DFT results

1. Sn2SiGe3 (space group Cmc21): PW91 (remark: doubtful: it includes the strain energy of another functional's geometry) enthalpy of mixing ΔH_mix from the P63mc end members SiGe and SnGe 9.41 meV per atom